| Crystal | Symmetry | Case | Method | ΔE vs. the undeformed cell [meV per atom] | ⟨σ_∥⟩ (tension positive) [GPa] |
|---|---|---|---|---|---|
| CdI2-type GeI2 | P-3m1 | +1.5% biaxial strain in the (0001) plane | DFT (LDA) | 2.176 | 0.731 |